Calculated properties

Task: estimate the PBEsol result for orthorhombic MnFe₃Co₃ in Fmm2.
Answer: polycrystalline longitudinal sound velocity 6.242 km/s, transverse wave speed c_T in a polycrystalline solid 3.276 km/s and Debye characteristic temperature from elastic data 492.7 K

Task: estimate the r²SCAN result for orthorhombic La₂Pt₃Zn₃ in Amm2.
Answer: V/N 20 Å³/atom

Q: What does r2SCAN+D3(BJ) give for orthorhombic vanadyl dibromide (VOBr₂) in Immm (AFM, alternating (001) planes)?
A: The V/N is 21 Å³/atom.

Task: estimate the LDA (VWN) result for cubic bismuth monoiodide (BiI) in F4̄3m (remark: doubtful: it includes the strain energy of another functional's geometry).
Answer: energy per atom referenced to the C2/m structure 881.0 meV atom⁻¹

Task: estimate the M06-SX result for orthorhombic indium tantalate (InTaO₄) in Cmcm ((001) in-plane biaxial strain of -1.6%).
Answer: computed smallest valence-to-conduction band gap at the same k-point 5.505 eV

Task: estimate the r2SCAN+rVV10 result for monoclinic tritin tetroxide (Sn₃O₄) in P2₁/c (+0.75% axial strain in the [001] direction).
Answer: V/N 16 Å³/atom

Q: What does r2SCAN+D3(BJ) give for tetragonal copper aluminum sulfide (CuAlS₂) in P4₂/m?
A: The m_e* is 0.59 m_0.
Measurements on CuAlS2 (I-42d) find an electron mass of 0.12 m_e (single crystal, exciton reflectivity analysis).

Q: What does r2SCAN+rVV10 give for trigonal HfNbTe₄ in P3̄m1?
A: The computed electronic band gap is 0.0 eV.

Task: estimate the HSE06+D3(BJ) result for monoclinic ordered SnS₀.₈Se₁.₂ in C2/m.
Answer: computed smallest valence-to-conduction band gap at the same k-point 1.590 eV

Task: estimate the N12-SX result for rhombohedral CsOsBr₆ in R3̄m.
Answer: magnetic moment 0.4 μB/atom

Q: What does HSE06 give for Pb2SnHg2Se5 in I4mm?
A: The density of states within about 0.2 eV of the Fermi energy is 0.177 states/eV per atom.

Q: What does PBEsol give for tetragonal Mo₂FeGaN in P4/mmm?
A: The V/N is 12 Å³/atom.

Q: What does r²SCAN give for monoclinic MoPO₅ in C2/c (external pressure of 6 GPa)?
A: The a-axis length is 7.410 angstrom, the lattice parameter b is 6.823 angstrom, the unit cell dimension c is 7.252 angstrom, the density is 4.350 g/cm3, the mean nearest-neighbour distance is 1.621 angstrom and the minimum first-shell coordination distance d_min of P is 1.516 angstrom.
In experiments on MoPO5 (P4/n) at ambient pressure, the density is 4.19 g/cm³ (single crystal, X-ray density, X-ray diffraction).

Task: estimate the LDA result for hexagonal MgZnGa in P6₃/mmc.
Answer: E_form -0.1 eV atom⁻¹

Q: What does HSEsol give for orthorhombic BaSn₃S₄ in Cmmm (fixed BaPb₃S₄ cell)?
A: The computed smallest valence-to-conduction band gap at the same k-point is 0.530 eV.

Task: estimate the r²SCAN result for monoclinic Ba₄Au₂AsP in P2/m.
Answer: V/N 37 Å³/atom